Computed values

Formula & Space group & Theory & Result \\
\hline
Sc$_{4}$GePSe$_{2}$ & P2/m & DFT-r2SCAN & plasma energy ħω_p 3.70 eV; RMS Fermi velocity 6.43 ×10⁵ m/s; product of resistivity and mean free path 23.3 ×10⁻¹⁶ Ω m²; min. plasma freq. 3.47 eV; ħω_p (max) 3.85 eV; figure of merit ρλ along the optimal transport axis 21.8 ×10⁻¹⁶ Ω m² \\
BaAuGa2 & R-3m & DFT-r2SCAN & plasma energy ħω_p 4.57 eV; RMS Fermi velocity 5.48 ×10⁵ m/s; product of resistivity and mean free path 14.6 ×10⁻¹⁶ Ω m²; min. plasma freq. 3.04 eV; ħω_p (max) 5.17 eV; figure of merit ρλ along the optimal transport axis 12.3 ×10⁻¹⁶ Ω m² \\
Ir$_{4}$PdGa$_{5}$ & P4/mmm & DFT-r2SCAN & plasma energy ħω_p 5.38 eV; RMS Fermi velocity 8.47 ×10⁵ m/s; product of resistivity and mean free path 15.3 ×10⁻¹⁶ Ω m²; min. plasma freq. 5.04 eV; ħω_p (max) 5.99 eV; figure of merit ρλ along the optimal transport axis 12.4 ×10⁻¹⁶ Ω m² \\
HfZr$_{2}$Pd$_{2}$ & P4/mbm & DFT-r2SCAN & plasma energy ħω_p 2.50 eV; RMS Fermi velocity 2.26 ×10⁵ m/s; product of resistivity and mean free path 19.2 ×10⁻¹⁶ Ω m²; min. plasma freq. 2.27 eV; ħω_p (max) 2.90 eV; figure of merit ρλ along the optimal transport axis 14.5 ×10⁻¹⁶ Ω m² \\
Pt$_{4}$B & Ccce & DFT-r2SCAN & plasma energy ħω_p 6.03 eV; RMS Fermi velocity 7.11 ×10⁵ m/s; product of resistivity and mean free path 10.2 ×10⁻¹⁶ Ω m²; min. plasma freq. 5.79 eV; ħω_p (max) 6.17 eV; figure of merit ρλ along the optimal transport axis 9.79 ×10⁻¹⁶ Ω m² \\
rock-salt ScS & Fm-3m & DFT-r2SCAN & plasma energy ħω_p 6.71 eV; RMS Fermi velocity 7.66 ×10⁵ m/s; product of resistivity and mean free path 8.60 ×10⁻¹⁶ Ω m² \\
Sr$_{2}$Pd$_{4}$AgSb$_{3}$ & P-4m2 & DFT-r2SCAN & plasma energy ħω_p 4.23 eV; RMS Fermi velocity 5.95 ×10⁵ m/s; product of resistivity and mean free path 17.1 ×10⁻¹⁶ Ω m²; min. plasma freq. 3.48 eV; ħω_p (max) 4.56 eV; figure of merit ρλ along the optimal transport axis 14.5 ×10⁻¹⁶ Ω m² \\
LiDyGe & P-62m & DFT-r2SCAN & plasma energy ħω_p 0.81 eV; RMS Fermi velocity 3.74 ×10⁵ m/s; product of resistivity and mean free path 323 ×10⁻¹⁶ Ω m²; min. plasma freq. 0.55 eV; ħω_p (max) 1.16 eV; figure of merit ρλ along the optimal transport axis 183 ×10⁻¹⁶ Ω m² \\
Ag5Ga2Sn2 & P-1 & DFT-r2SCAN & plasma energy ħω_p 5.61 eV; RMS Fermi velocity 9.06 ×10⁵ m/s; product of resistivity and mean free path 14.9 ×10⁻¹⁶ Ω m²; min. plasma freq. 4.41 eV; ħω_p (max) 6.89 eV; figure of merit ρλ along the optimal transport axis 10.2 ×10⁻¹⁶ Ω m² \\
Y$_{2}$Rh$_{2}$Cu & Immm & DFT-r2SCAN & plasma energy ħω_p 4.08 eV; RMS Fermi velocity 4.80 ×10⁵ m/s; product of resistivity and mean free path 15.0 ×10⁻¹⁶ Ω m²; min. plasma freq. 3.66 eV; ħω_p (max) 4.49 eV; figure of merit ρλ along the optimal transport axis 11.3 ×10⁻¹⁶ Ω m² \\
Y$_{4}$Al$_{3}$Si & Imm2 & DFT-r2SCAN & plasma energy ħω_p 2.60 eV; RMS Fermi velocity 3.67 ×10⁵ m/s; product of resistivity and mean free path 28.7 ×10⁻¹⁶ Ω m²; min. plasma freq. 0.64 eV; ħω_p (max) 4.09 eV; figure of merit ρλ along the optimal transport axis 12.3 ×10⁻¹⁶ Ω m² \\
Hf$_{5}$P$_{6}$ & C2/m & DFT-r2SCAN & plasma energy ħω_p 4.52 eV; RMS Fermi velocity 7.23 ×10⁵ m/s; product of resistivity and mean free path 17.9 ×10⁻¹⁶ Ω m²; min. plasma freq. 4.26 eV; ħω_p (max) 4.70 eV; figure of merit ρλ along the optimal transport axis 16.6 ×10⁻¹⁶ Ω m² \\
Hf3SiC2 & P63/mmc & DFT-r2SCAN & plasma energy ħω_p 4.95 eV; RMS Fermi velocity 7.28 ×10⁵ m/s; product of resistivity and mean free path 15.4 ×10⁻¹⁶ Ω m²; min. plasma freq. 4.70 eV; ħω_p (max) 5.07 eV; figure of merit ρλ along the optimal transport axis 15.0 ×10⁻¹⁶ Ω m² \\
Sc4In3Si & Pmm2 & DFT-r2SCAN & plasma energy ħω_p 3.10 eV; RMS Fermi velocity 3.16 ×10⁵ m/s; product of resistivity and mean free path 17.1 ×10⁻¹⁶ Ω m²; min. plasma freq. 2.43 eV; ħω_p (max) 4.00 eV; figure of merit ρλ along the optimal transport axis 10.3 ×10⁻¹⁶ Ω m² \\
Yb$_{3}$Zn$_{11}$ & Immm & DFT-r2SCAN & plasma energy ħω_p 3.79 eV; RMS Fermi velocity 4.09 ×10⁵ m/s; product of resistivity and mean free path 15.3 ×10⁻¹⁶ Ω m²; min. plasma freq. 3.41 eV; ħω_p (max) 4.29 eV; figure of merit ρλ along the optimal transport axis 12.1 ×10⁻¹⁶ Ω m² \\
Ca$_{3}$Ni$_{2}$In$_{5}$ & P4/mbm & DFT-r2SCAN & plasma energy ħω_p 3.72 eV; RMS Fermi velocity 4.96 ×10⁵ m/s; product of resistivity and mean free path 20.0 ×10⁻¹⁶ Ω m²; min. plasma freq. 3.18 eV; ħω_p (max) 4.62 eV; figure of merit ρλ along the optimal transport axis 12.0 ×10⁻¹⁶ Ω m² \\
TiPd5Sn & P4/mmm & DFT-r2SCAN & plasma energy ħω_p 2.46 eV; RMS Fermi velocity 4.28 ×10⁵ m/s; product of resistivity and mean free path 39.5 ×10⁻¹⁶ Ω m²; min. plasma freq. 2.46 eV; ħω_p (max) 2.47 eV; figure of merit ρλ along the optimal transport axis 38.6 ×10⁻¹⁶ Ω m² \\
Rh$_{4}$Pt$_{3}$Zn & C2/m & DFT-r2SCAN & plasma energy ħω_p 3.74 eV; RMS Fermi velocity 2.42 ×10⁵ m/s; product of resistivity and mean free path 9.57 ×10⁻¹⁶ Ω m²; min. plasma freq. 3.55 eV; ħω_p (max) 3.87 eV; figure of merit ρλ along the optimal transport axis 9.06 ×10⁻¹⁶ Ω m² \\
MnCu5Sn2 & P4/mmm & DFT-r2SCAN & plasma energy ħω_p 6.10 eV; RMS Fermi velocity 8.64 ×10⁵ m/s; product of resistivity and mean free path 12.4 ×10⁻¹⁶ Ω m²; min. plasma freq. 5.78 eV; ħω_p (max) 6.26 eV; figure of merit ρλ along the optimal transport axis 11.6 ×10⁻¹⁶ Ω m² \\
V$_{2}$W$_{2}$Mo$_{3}$ & C2/m & DFT-r2SCAN & plasma energy ħω_p 6.55 eV; RMS Fermi velocity 7.14 ×10⁵ m/s; product of resistivity and mean free path 8.80 ×10⁻¹⁶ Ω m²; min. plasma freq. 6.20 eV; ħω_p (max) 6.97 eV; figure of merit ρλ along the optimal transport axis 7.99 ×10⁻¹⁶ Ω m² \\
Pd$_{3}$TiSe$_{4}$ & P-43m & r2SCAN+rVV10 & plasma energy ħω_p 2.71 eV; RMS Fermi velocity 3.31 ×10⁵ m/s; product of resistivity and mean free path 23.8 ×10⁻¹⁶ Ω m² \\
V$_{5}$Pt & C2/m & DFT-r2SCAN & plasma energy ħω_p 4.62 eV; RMS Fermi velocity 4.12 ×10⁵ m/s; product of resistivity and mean free path 10.4 ×10⁻¹⁶ Ω m²; min. plasma freq. 4.11 eV; ħω_p (max) 4.94 eV; figure of merit ρλ along the optimal transport axis 9.07 ×10⁻¹⁶ Ω m² \\
ordered ScMg$_{1.5}$Zn$_{1.5}$ & R3m & DFT-r2SCAN & plasma energy ħω_p 4.57 eV; RMS Fermi velocity 6.38 ×10⁵ m/s; product of resistivity and mean free path 15.4 ×10⁻¹⁶ Ω m²; min. plasma freq. 4.40 eV; ħω_p (max) 4.65 eV; figure of merit ρλ along the optimal transport axis 15.0 ×10⁻¹⁶ Ω m² \\
ScZrAg & C2/m & DFT-r2SCAN & plasma energy ħω_p 2.62 eV; RMS Fermi velocity 2.99 ×10⁵ m/s; product of resistivity and mean free path 22.8 ×10⁻¹⁶ Ω m²; min. plasma freq. 2.53 eV; ħω_p (max) 2.75 eV; figure of merit ρλ along the optimal transport axis 21.1 ×10⁻¹⁶ Ω m² \\